DFT results

crystal; symmetry; system; method; remark; isotropic ²⁹Si hyperfine coupling a [MHz]; axial ²⁹Si hyperfine coupling b (A∥ = a + 2b) [MHz]
4H-silicon carbide; -; As_Si–Ti_Si center, 4H polytype, charge 0, spin 1/2, on the hexagonal site of Si and the quasi-cubic site of Si, about Cs symmetry, nucleus: Si with 4 C at 1.85 to 1.91 Å, 2.96 Å from the atom with the most spin, mean of 2 alike; r²SCAN on HSE06 geometries; the isotropic part lacks core polarization; -13.3; -0.67
diamond cubic Si; Fd-3m; vacancy of Si next to interstitial Li, charge +1, spin 1, about C3v symmetry, nucleus: Si with 3 Si at 2.32 to 2.35 Å and 1 Li at 2.48 Å, with the most spin, mean of 3 alike; r²SCAN on HSE06 geometries; the isotropic part lacks core polarization; -55.2; -22.3
sinoite (disilicon dinitride oxide); -; Cr_Si center, charge -1, spin 3/2, about C1 symmetry, nucleus: Si with 1 O at 1.63 Å and 3 N at 1.68 to 1.73 Å, 3.08 Å from the atom with the most spin; DFT-HSE06; the isotropic part lacks core polarization; -6.08; -0.78
β-silicon nitride; -; Pd_Si center, charge -1, spin 3/2, about Cs symmetry, nucleus: Si with 4 N at 1.68 to 1.75 Å, 2.96 Å from the atom with the most spin; PBEsol on HSE06 geometries; "the ground state is unsure; the isotropic part lacks core polarization"; 0.63; 0.41